According to r2SCAN+U, CuTiO<sub>3</sub> (Cc) has a maximum atomic magnetic moment μ<sub>max</sub> of 0.70 μB, a net magnetization of 0.00 T and a min(E<sub>non</sub>-FM) − E<sub>FM</sub> of -8 meV per magnetic atom.